Calculated properties

[ωB97M-V/SMD//B3LYP-D4] the aqueous cleavage of the Al-P bond of AlCl2(H2O)-PH2 (a cluster model of AlP) by HBr, 3 further explicit waters, etchant at 1 mol/L, its parts already together, a path on which the metal first binds the new group (remark: this method missed its lab check; includes the metal's uptake of water; the metal may hold too few waters): electronic energy ΔE of the product complex referenced to the free reactants = -118.0 kJ mol⁻¹
[r2SCAN meta-GGA] an extra Pt atom in organosilicate glass (SiCOH) with CH2 as a quarter of its bridges, charge +2, Fermi level at mid-gap, mean over cells' lowest sites (remark: not checked against measurements; the glass is a bond-switching model): solution energy relative to bulk Pt = 6.84 eV, insertion energy relative to an isolated Pt atom = 1.17 eV
[r2SCAN with semicore states] a-InGaZnO (In:Ga:Zn = 5:1:3), O atom (bonded to 1 In and 3 Zn at 1.97 to 2.24 Å), melt-quench model no. 5, without defects (remark: such values missed their lab check; a learned potential made the glass): ¹⁷O NMR quadrupolar coupling parameter C_Q = 2.77 MHz
[r2SCAN+rVV10] chlorinated α-Al2O3(0001) (5.1 terminal Cl/nm², 5.1 bridging OH/nm²), surface Al atom (bonded to 3 O and Cl, and to O of the adsorbate; 1.8 Å below the adsorbate-free surface's top heavy atom) beside the adsorbed product of the step O-H* + AlMe2(OiPr) → O-AlMe(OiPr)* + CH4, at a coverage of 0.73/nm² (remark: the product may have lower forms): smallest bonded Al–O distance = 1.74 Å, largest bonded Al–O distance = 2.01 Å, bond length d(Al-Cl) = 2.27 Å, surface–adsorbate Al–O bond length = 1.85 Å
[r2SCAN molecular dynamics] Si0.5Ge0.5(100)-(2×1), with one H on each dimer atom, then modified (added HF: 2.4 per nm²), recoil ejection of F from the surface, kick along the outward normal to the F atom, which has 1 F-Si bond to the surface and is outermost, 1.22 nm² cell at 0 K, one trajectory after a recoil of 5.374 eV, the departing fragment being the kicked atoms with any ligands that hung on them, less any that have broken away (remark: may be off, as the trajectory didn't conserve energy well): largest surface-ward force on the departing fragment = 4.36 eV/Å, vertical rise of the escaping fragment at the force maximum = 1.52 Å
[DD-r2SCAN] HfO2 [Pca21], C on O's site next to Sc on Hf's site, in its lowest form at each charge (remark: not checked against measurements): relaxation volume in charge state +3 with the Fermi level at the valence band maximum = 7.9 Å³, ΔV_rel (q = +3, E_F = E_C) = 13.3 Å³, change in formation energy per unit tensile biaxial strain in the (001) plane for charge state +3 with the Fermi level at the valence band maximum = -160 meV/%, rate of change of formation energy with axial tensile strain, stress applied along [100] only, charge +3, electron chemical potential at the valence band maximum = -80 meV/%
[G0W0@ωB97X-D3(BJ)//ωB97X-D3(BJ)] gaseous MoCl5(py), name: pentachloro(pyridine)molybdenum (remark: not checked against measurements): negative of the energy of occupied level 19 relative to vacuum, counted from the highest, degenerate levels grouped = 14.3 eV, negative of the energy of occupied level 20 relative to vacuum, counted from the highest, degenerate levels grouped = 15.0 eV, negative of the energy of occupied level 21 relative to vacuum, counted from the highest, degenerate levels grouped = 15.6 eV, negative of the energy of occupied level 22 relative to vacuum, counted from the highest, degenerate levels grouped = 15.9 eV, negative of the energy of occupied level 23 relative to vacuum, counted from the highest, degenerate levels grouped = 17.1 eV, negative of the energy of occupied level 24 relative to vacuum, counted from the highest, degenerate levels grouped = 17.3 eV
[HSE06-D3(BJ)//r2SCAN+rVV10] bulk NiO [Fm-3m], etch reaction NiO(s) + 2 HCl(g) + 2 CO(g) → NiCl2(CO)2(g) + H2O(g) (remark: only r2SCAN+rVV10 has a lab check's verdict): overall ΔE per removed atom = -0.51 eV
[RPBE on rescaled rev-vdW-DF2 geometries] hydrogen incorporated at one Sc lattice site 2.6 Å beneath the ScSi(010) surface (Sc-terminated), axes c < a < b, H sits at the side of the vacancy, whose formation is included (remark: the same calculation in rev-vdW-DF2 missed its lab check on pure metals; run without spin, though it may be magnetic): E_f(H_Sc) with μ_H = ½ E(H2, g) and μ_Sc from bulk Sc = 2.92 eV, segregation energy E_seg with respect to the same type of site at a depth of 4.8 Å (negative if this site is favoured) = -0.13 eV
[harmonic transition-state theory on optB88-vdW//rev-vdW-DF2] the reaction N2H4* → NH2NH* + H* on Rh(111) precovered with 1.3 hfac per nm², 1.57 nm² cell, hfac: hexafluoroacetylacetonate (remark: the same calculation in rev-vdW-DF2 missed its lab check on clean surfaces' barriers; any barrier to entering the layer is left out): log10 of the reactive sticking probability at 300 °C, assuming no blocking by the layer = 0.0
[rev-vdW-DF2] bare Mo(110) surface, band of the skeletal bend at C bonded to O and W (mixed with the skeletal bend at W bonded to five C and four Mo; skeletal bend at C bonded to three Mo, O and W; 3 modes per cell) at the reacting site after the step W(CO)6 → W(CO)5* + CO*, lateral cell size 1.1 nm² (remark: not checked against measurements; the product may have lower forms): surface-normal component of the infrared intensity per cell = 15 km/mol
[HSE06-D3(BJ) on r2SCAN+rVV10 geometries] single selenium atom on a pristine suspended single-layer 1H-WSe2 membrane, at its landing site: calculated gap between the highest occupied and lowest unoccupied states at Γ for a sheet supercell of 81 atoms = 1.99 eV
[r2SCAN meta-GGA] beta-gallia [C2/m], Ba replacing Ga, tetrahedrally coordinated Ga site, charge state -1: on-site force constant of Ba along the softest direction = 12.4 eV/Å², on-site force constant of Ba along the intermediate principal axis = 15.9 eV/Å², Ba self-force constant along the stiffest principal axis = 17.4 eV/Å²
[r2SCAN meta-GGA] zirconium diboride (ZrB2) [P6/mmm], V_Zr–Cl complex (remark: not checked against measurements): log10 of the vacancy concentration per host atom required to trap 50% of the Cl at 100 °C = -98.7, log10 of the vacancy concentration per host atom required to trap 50% of the Cl at 400 °C = -55.4, log10 of the vacancy concentration per host atom required to trap 50% of the Cl at 800 °C = -35.3
[G0W0@ωB97X-D3(BJ)//ωB97X-D3(BJ)] gaseous InCl2(NEt2), name: dichloro(diethylamido)indium (remark: not checked against measurements): negative of the energy of occupied level 2 relative to vacuum, counted from the highest, degenerate levels grouped = 11.2 eV, negative of the energy of occupied level 3 relative to vacuum, counted from the highest, degenerate levels grouped = 11.4 eV, negative of the energy of occupied level 4 relative to vacuum, counted from the highest, degenerate levels grouped = 11.9 eV, negative of the energy of occupied level 5 relative to vacuum, counted from the highest, degenerate levels grouped = 12.2 eV, negative of the energy of occupied level 6 relative to vacuum, counted from the highest, degenerate levels grouped = 12.6 eV, negative of the energy of occupied level 7 relative to vacuum, counted from the highest, degenerate levels grouped = 13.0 eV
[harmonic transition-state theory on optB88-vdW//rev-vdW-DF2] reaction Ni(CH2CHCH2)(Cp)* → Ni(cyclo[CCHCHCHCH])(CH2CHCH2)* + H* on Al/Ni-terminated NiAl(110) precovered with 22.4 Ni per nm², simulation cell of 0.94 nm² in the surface plane (remark: the same calculation in rev-vdW-DF2 missed its lab check on clean surfaces' barriers; the surface itself rearranges; the program warned about an electronic state; an adsorbate's ring lies on the surface, and has nearly left its metal; an adsorbed state may be short-lived; the barrier may be too high, as the path starts above the reactants' lowest state; only an estimate, as no saddle converged; may be too fast, as any rise to the separated fragments isn't counted): lg(k_fwd/s⁻¹) at 200 °C = 2.0, lg(k_fwd/s⁻¹) at 300 °C = 3.9, lg(k_fwd/s⁻¹) at 400 °C = 5.3